DFT results

[PET-OMAD-S (machine-learned potential)] Ga3NP2 in Imm2, (010) surface, 10.9 Å film: surface energy = 0.9 J/m2
[EAM (force field)] FeCu₈ (001) surface in I4/mmm, no. 139, film thickness 7.1 Å (remark: not the ground state): surface energy = 1.6 J/m2
[HSE06] MgCu2GeSe4 in I-42m, (100) surface, 14.3 Å film: surface energy = 0.7 J/m2
[LDA] SrPdGa₂ (112̄0) surface in R3̄m, no. 166, film thickness 4.3 Å (remark: doubtful: it includes the strain energy of another functional's geometry): surface energy = 1.1 J/m2
[r2SCAN] Au₂Ag₇ (101̄0) surface in P6̄2m, no. 189, film thickness 13.7 Å: surface energy = 0.9 J/m2
[AM05] Ca₈PtIn₂ (001) surface in C2/m, no. 12, film thickness 20.2 Å (remark: doubtful: it includes the strain energy of another functional's geometry): surface energy = 0.9 J/m2
[HSE06] Ni2AgAl3 in P3m1, (11-20) surface, 6.9 Å film (remark: doubtful: it includes the strain energy of another functional's geometry): surface energy = 1.3 J/m2
[PBEsol] YNi₂Cu (112̄0) surface in R3̄m, no. 166, film thickness 4.0 Å: surface energy = 1.8 J/m2
[LDA] SnS in I4/m, (110) surface, 11.8 Å film (remark: doubtful: it includes the strain energy of another functional's geometry): surface energy = 0.2 J/m2
[PET-OMat-S (machine-learned potential)] Ti₆Ga₂C (111) surface in Fm3̄m, no. 225, film thickness 14.0 Å: surface energy = 1.7 J/m2
[PBEsol] InSnI3 in C2/m, (110) surface, 4.3 Å film: surface energy = 0.1 J/m2
[HSE06] LaCu2F6 in C2/m, (110) surface, 11.1 Å film (remark: doubtful: it includes the strain energy of another functional's geometry): surface energy = 0.3 J/m2
[vdW-DF3-opt1] RhPdZnGa (110) surface in F4̄3m, no. 216, film thickness 8.5 Å (remark: doubtful: it includes the strain energy of another functional's geometry): surface energy = 1.5 J/m2
[PBEsol] La₃Ni₇Cu₂ (100) surface in C2/m, no. 12, film thickness 4.1 Å: surface energy = 1.5 J/m2
[PET-OMat-S (machine-learned potential)] La2ZnVO6 in R-3, (11-20) surface, 5.6 Å film: surface energy = 0.7 J/m2
[PBEsol+SOC] CoPd₂ (001) surface in Immm, no. 71, film thickness 16.2 Å: surface energy = 2.1 J/m2
[r2SCAN] Mg4NiO5 in C2/m, (100) surface, 17.1 Å film: surface energy = 3.4 J/m2
[PBEsol+SOC] hexagonal GdPdAl (101̄0) surface, film thickness 6.2 Å: surface energy = 1.4 J/m2
[EAM (force field)] Ta₅Au (100) surface in Cmmm, no. 65, film thickness 6.9 Å: surface energy = 2.0 J/m2
[HSE06] NbMo₂Al₈ (100) surface in C2/m, no. 12, film thickness 13.6 Å (remark: doubtful: it includes the strain energy of another functional's geometry): surface energy = 2.2 J/m2
[MACE-MPA-0 (machine-learned potential)] Fe2Ir3Zn in P4/mmm, (101) surface, 7.8 Å film: surface energy = 2.2 J/m2
[PET-MAD-S 1.6 (machine-learned potential)] Fr₂MgF₄ (100) surface in I4/mmm, no. 139, film thickness 6.3 Å: surface energy = 0.4 J/m2
[GAM] Hg₂Zn₃Se₄Te (010) surface in Imm2, no. 44, film thickness 8.4 Å (remark: doubtful: it includes the strain energy of another functional's geometry): surface energy = 0.2 J/m2
[r2SCAN] TaVW₄ (110) surface in P4/mmm, no. 123, film thickness 6.7 Å: surface energy = 3.4 J/m2